First-principles data

second transition state in the aqueous cleavage of the Si-Si bond of SiH(OSiH3)2-SiH3 (a cluster model of silicon's native oxide) by NH2O⁻, 3 further explicit waters, etchant at 1 mol/L, associative path; at this point: Si-Si breaks by B3LYP-D4/C-PCM -> Si-Si distance (bond to the leaving group) 3.043 Å, magnitude of the imaginary frequency 67 cm-1
dissociation of adsorbed SiH2Cl2 into adsorbed SiHCl2 and adsorbed H on Ni-terminated δ-Ni2Si(100), axes ordered b < a < c, at a CO precoverage of 5.7 nm⁻², 1.05 nm² cell by RPBE//rev-vdW-DF2 (remark: the layer rearranges into a higher form than its reference, and a lower one may exist) -> reverse activation barrier from the separately adsorbed products 0.04 eV, energy of the transition state relative to the gas-phase reactant -0.04 eV, energy of the transition state less that on the clean surface, both relative to the gas 0.89 eV
Sr/Ta co-substituted HfO2 (monoclinic, P21/c) with cation fractions of 6.25% and 12.5%, respectively, stress-free, one quasi-random Hf26Ta4Sr2O64 cell by DFT (LDA) -> mean static permittivity (at fixed strain) 18.6, lowest principal static permittivity (at fixed strain) 14.9, middle principal static permittivity (at fixed strain) 19.6, highest principal static permittivity (at fixed strain) 21.3
H3O⁺-assisted cleavage of the Ge–O bond by HF in water for the Ge(SiH3)3-OH cluster model of SiGe, 3 further explicit waters, etchant at 1 mol/L, its parts already together, associative path by r²SCAN-D4/SMD//B3LYP-D4 (remark: this method missed its lab check; no saddle was found, so a constrained structure stands in for it) -> Gibbs energy of the first transition state relative to the separated reactants (Ge-F forms and H transfer, 25 °C) 39.6 kJ/mol
luzonite-type Ga3AlAs4, substitutional Cr on the Al site, an ordered alloy by hybrid DFT (HSE06) (remark: less sure for a partly filled d or f shell; this method missed its lab check) -> transition level above valence band (+1/0) 0.20 eV, transition level below conduction band (+1/0) 1.48 eV, transition level above valence band (0/-1) 0.74 eV, transition level below conduction band (0/-1) 0.93 eV
gas-phase ligand exchange SiH(CH3)3 + Si(CH3)3(N(CH3)2) → SiH(CH3)2(N(CH3)2) + Si(CH3)4 by transition-state theory with Eckart tunneling on ωB97M-V//ωB97X-D3(BJ) (remark: not checked against measurements) -> log10 of the rate constant in cm³ molecule⁻¹ s⁻¹ (100 °C, high-pressure limit) -49.3, log10 of the rate constant in cm³ molecule⁻¹ s⁻¹ (200 °C, high-pressure limit) -42.5, log10 of the rate constant in cm³ molecule⁻¹ s⁻¹ (300 °C, high-pressure limit) -38.1, log10 of the rate constant in cm³ molecule⁻¹ s⁻¹ (400 °C, high-pressure limit) -35.0
fluorinated monoclinic HfO2(-111), with 18.3 F per nm², C atom (bonded to O and 2 C; one of 2 alike) of intact adsorbed acetylacetone (enol), coverage 0.76 per nm² by r²SCAN ΔSCF on r²SCAN+rVV10 geometries (remark: not checked against measurements; the surface is metastable, as it has a lower form; a bond of the surface opens) -> core-level C 1s binding-energy shift (relative to C bonded to O and 2 C in gaseous Hacac, C-O 1.25 Å, C-C 1.43 to 1.50 Å) 1.97 eV, initial-state part of the C 1s shift (relative to C bonded to O and 2 C in gaseous Hacac, C-O 1.25 Å, C-C 1.43 to 1.50 Å) 3.18 eV, final-state (screening) part of the C 1s shift (relative to C bonded to O and 2 C in gaseous Hacac, C-O 1.25 Å, C-C 1.43 to 1.50 Å) -1.21 eV
amorphous In-Ga-Zn oxide (In:Ga:Zn = 2:1:1), metal with a share of the trapped electrons at an O vacancy (charge 0) by LAK on r²SCAN geometries (remark: such values missed their lab check; a learned potential made the glass; some sites may ionize in a larger cell) -> size of the quadrupole coupling C_Q of ⁷¹Ga (highest of 21 sites where that is Ga) 33.2 MHz, scatter (1σ) of the size of the quadrupole coupling C_Q of ⁷¹Ga (over 21 sites where that is Ga) 5.6 MHz, size of the quadrupole coupling C_Q of ⁷¹Ga (mean over the 18 sites where it's bonded to 3 O) 20.6 MHz, size of the quadrupole coupling C_Q of ⁷¹Ga (mean over the 3 sites where it's bonded to 4 O) 17.4 MHz
MoOF4 adsorbed on Mo(110) precovered with 10.7 CO per nm², 1.12 nm² cell by rev-vdW-DF2 (remark: this method missed its lab check on clean surfaces; a ligand has nearly left the adsorbed molecule; it may split as it lands; it binds differently on the clean surface) -> change in adsorption energy from the clean surface (positive if weaker) 2.68 eV
CHCHCHCHCH* → CHCHCHCH* + CH* on Al-terminated Ni2Al3(10-11) by rev-vdW-DF2 (remark: this method missed its lab check) -> activation barrier from the adsorbed reactant 0.90 eV
reconstructed, unterminated β-Si3N4(0001) slab, one impact of a neutral 25 eV Ar atom, incident along the normal, on a line that passes 0.67 Å from N 0.5 Å below the top and 1.64 Å from Si 0.9 Å below the top, slab at 0 K, depths below the host's highest atom, negative above it by r²SCAN molecular dynamics (remark: one trajectory, not a mean) -> distance from the projectile to its nearest atom (at 42 fs) 2.42 Å, distance from the projectile to its nearest atom (at 55.1 fs) 2.43 Å, distance from the projectile to its nearest atom (at 116.8 fs) 2.50 Å, distance from the projectile to its nearest atom (at 167.3 fs) 2.60 Å, distance from the projectile to its nearest atom (at 220.2 fs) 3.34 Å, distance from the projectile to its nearest atom (at 253.4 fs) 3.91 Å
4H-SiC, O interstitial defect, net spin 1 μB at charge +1 and 0 μB at charge 0, in a metastable form at charge 0 by DFT (r2SCAN) (remark: from an extrapolated curve; such values missed their lab check) -> relaxation energy (charge +1, from the geometry of charge 0) 0.96 eV, Huang Rhys factor (charge +1, from the geometry of charge 0) 21
cyclo[CHCHCHCHCHCHCHCH] adsorbed on Al/Cu-terminated η2-CuAl(001) (axes b < c < a) by optB88-vdW//rev-vdW-DF2 (remark: the same calculation in rev-vdW-DF2 missed its lab check) -> adsorption energy (negative if bound) -2.59 eV, formation energy (against CH4(g) and H2(g)) 7.86 eV
amorphous InZnO_x (In/Zn = 1/1), O atom (bonded to 3 In and 1 Zn; 2.67 Å from the defect) at an O vacancy with one H 2.0 Å away (charge -1; as H on metal; the missing O was bonded to 1 In and 3 Zn; the metals nearest to the vacant site are In at 1.6 Å, Zn at 1.9 Å, Zn at 2.1 Å, Zn at 2.6 Å and Zn at 3.3 Å) by LAK on r²SCAN geometries (remark: such values missed their lab check; a learned potential made the glass; it may ionize in a larger cell; metals trap two of the electrons, and in HSE06 such forms are almost never as stable as charge +1) -> quadrupole coupling C_Q of ¹⁷O -2.72 MHz
HfS2 (P-3m1) with Ta on 4.17% of the Hf sites (6.2×10²⁰ cm⁻³), bulk layered crystal, periodic array of neutral dopants, at the undoped r2SCAN+rVV10 lattice, site symmetry -3m, no spin-orbit coupling by LAK on r²SCAN+rVV10 geometries (remark: not checked against measurements; another form is close in energy, and other methods may prefer it; other states lie between the host-like edges) -> theoretical change in the band gap on doping (between the host-like band edges) -0.035 eV
restructured a-Ta2O5 with OH groups after adsorption of 3.1 HCl molecules per nm², 1.27 nm² cell by r²SCAN+rVV10 (remark: one patch of a glass that a learned potential made; the starting surface has a lower form) -> mean Bader charge (added H bonded to 1 O) 0.64 e, mean H-O bond length (added H bonded to 1 O) 0.997 Å
the second transition state in the aqueous cleavage of the Ta-O bond of TaO(OH)2-OTaO(OH)2 (a cluster model of Ta2O5) by HF, 1 further explicit water, etchant at 1 mol/L, a path on which the metal first binds the new group; at this point: Ta-O breaks by ωB97M-V/SMD//B3LYP-D4 -> Ta-O Wiberg bond order (bond to the leaving group) 0.05, intrinsic atomic orbital charge on the central Ta 2.10 e, intrinsic atomic orbital charge on the leaving O -0.80 e
gas-phase dissociative ionization e⁻ + Mo(CO)5(SMe2) → Mo(CO)4(SMe2)⁺ + CO + 2 e⁻ by B2GP-PLYP-D3(BJ)//ωB97X-D3(BJ) (remark: not checked against measurements) -> thermochemical threshold energy at 0 K 9.14 eV
perovskite-type BaTiO3 co-doped on the Ti sublattice with 1 In and 1 Ta per 8 formula units, lowest arrangement found, stress-free, space group Cm, pseudocubic axes a ≤ b ≤ c, single domain at 0 K and fixed strain by DFT (PBEsol) (remark: the same calculation in r2SCAN+rVV10 missed its lab check; seems to include a switch that may be irreversible; the cell is polar, so this may be a frozen ferroelectric's response) -> permittivity between fields of ±1 MV/cm (along b) 125, polarization induced by 1 MV/cm (along b, in the stiffer sense) 4.76 μC/cm², energy density stored at 1 MV/cm (along b, in the stiffer sense) 2.24 J/cm³, polarization induced by 1 MV/cm (along b, in the softer sense) 17.16 μC/cm², energy density stored at 1 MV/cm (along b, in the softer sense) 5.85 J/cm³
entrance-channel complex of the gas-phase Nb(CH3)3Cl2 + H → Nb(CH2)(CH3)2Cl2 + H2 abstraction, doublet by ωB97M-V//ωB97X-D3(BJ) (remark: not checked against measurements) -> enthalpy at 298 K relative to the separated reactants 1.1 kJ/mol
Ruddlesden-Popper Sr5Ti4O13 with 1 La_Sr + 1 Sc_Ti in a supercell of 2 formula units, lowest arrangement found, stress-free, space group P1, the ideal Ruddlesden-Popper cell's axes a ≤ b by PBEsol on r²SCAN+rVV10 geometries (remark: this method missed its lab check) -> optical permittivity along a 5.64, optical permittivity along b 5.64, optical permittivity along c 5.47
Zn on Si's site near the interface of amorphous SiO2 on amorphous InGaZnO4, 2.1 Å into the amorphous SiO2 from interface 2, at a site bonded to 4 O, Fermi level at the VBM of amorphous InGaZnO4, against hcp Zn and Si by HISS (remark: one site in one model; includes a wider rearrangement of the stack; not converged with the cell's size; a hybrid's energy for a metal is a doubtful reference; not checked against measurements) -> formation energy (charge +1) 7.91 eV, formation energy (charge 0) 7.42 eV, formation energy (charge -1) 9.88 eV, formation energy (charge -2) 12.16 eV
a-SiO2 with 4.1 F atoms/nm², etch step (*O)SiF3 + HCl(g) → *OH + SiClF3(g) (HCl breaking the last Si-O back bond; once the site has reacted with 2 HF), at the Si that starts bonded to F at 1.56, F at 1.57, F at 1.57 and O at 1.60 Å, whose 1.60 Å bond breaks, 1.45 nm² cell by RPBE//r²SCAN+rVV10 (remark: not checked against measurements; one patch of a glass that a learned potential made; one site of one small amorphous model; the surface is metastable, as it has a lower form) -> adsorption energy before reaction (negative if bound) 0.19 eV, reaction energy (from the separated reactants to the separated products) -0.13 eV, reaction energy (from the separated reactants to the adsorbed products, before desorption) 0.26 eV, desorption energy of the gaseous product -0.38 eV
solid Re(C10H8N)(CO)3 (C10H8N has SMILES C1=C[N-]C(=C2C=CC=C2)C=C1), molecular crystal, space group P21/c, 4 formula units per primitive cell by PBE0-D4//rev-vdW-DF2 (remark: the same calculation in rev-vdW-DF2 missed its lab check on differences between like compounds) -> static sublimation energy (no vibrations) 117.8 kJ/mol, sublimation enthalpy at 298 K 112.0 kJ/mol, D4 dispersion part of the static sublimation energy 114.2 kJ/mol
amorphous InZnO_x (In/Zn = 1/2), Zn atom (bonded to 4 O at 1.97 to 2.08 Å), defect-free, quenched sample 4 by LAK on r²SCAN geometries (remark: such values missed their lab check; a learned potential made the glass) -> quadrupole coupling C_Q of ⁶⁷Zn -18.5 MHz
OH* on Rh(111) at an EtCp precoverage of 1.9 nm⁻², 1.57 nm² cell by RPBE//rev-vdW-DF2 (remark: the same calculation in rev-vdW-DF2 missed its lab check on clean surfaces) -> formation energy (against H2O(g) and H2(g)) 0.52 eV
amorphous In-Ga-Zn-O (In:Ga:Zn = 3:2:1), mean spectrum of 8 random O atoms, defect-free, quenched sample 4, 1 eV broadening, energy scale calibrated to ZnO's measured peak by LAK with a full core hole on r²SCAN geometries (remark: not checked against measurements; a learned potential made the glass) -> peak cross-section of the O K-edge absorption (the only peak) 0.98 Mb
initially bare cubic TaN(100) with 5.2 N per nm² removed and 2 O put in place of each, 0.77 nm² cell by rev-vdW-DF2//r²SCAN+rVV10 (remark: a rebuilt layer, which a real surface needn't reach; the slab may be too thin; the starting surface has a lower form) -> work function 5.21 eV, change in work function from the unmodified surface 1.69 eV
a shorted capacitor of wurtzite Al0.67Sc0.33N (0001) between Pt(111) electrodes, 8 cation planes thick, ordered alloy with zigzag chains of the rarer cation, fcc Pt strained to fit the film, single domain, with 1/3 O added for each outermost cation at its top interface, at the bottom electrode by spin-polarized r²SCAN+rVV10 on geometries relaxed without spin (remark: the same calculation in r2SCAN+rVV10 missed its lab check; an interface reacted; includes any change in the interface's bonding) -> change in the electron barrier on polarization switching (pointing away from the electrode minus toward it) -0.57 eV
trigonal Ta2C [P-3m1, No. 164], interstitial Sb (Sb_{i}) diffusion by DFT (r2SCAN) -> Bader charge of Sb (in the lowest state) -0.98 e, magnetic moment of Sb (in the lowest state) 0 μB, relaxation volume (in the lowest state) 26.7 Å³, shortest Sb-Ta distance (in the lowest state) 2.49 Å, shortest Sb-C distance (in the lowest state) 3.12 Å
HfZrO4 [Pc, No. 7], H interstitial defect next to a vacant O site, on the O site with 1 Hf + 2 Zr neighbours at a mean 2.11 Å, net spin 0 μB at charge -1 and 1 μB at charge -2, in a metastable form at charge -1 by DD-r²SCAN (remark: a lower electronic state was found; such barriers missed their lab check, and real ones can be far lower) -> classical capture barrier from the configuration-coordinate curves (electron capture at charge -1) 0.00 eV, Marcus capture barrier (electron capture at charge -1) 0.00 eV
gas-phase TS for protolytic formation of WBr2F3 from WBr3F2 and HF with release of HBr, doublet path by ωB97X-D3(BJ) -> H-Br distance (forming bond) 1.58 Å, H-Br Mayer bond order (forming bond) 0.68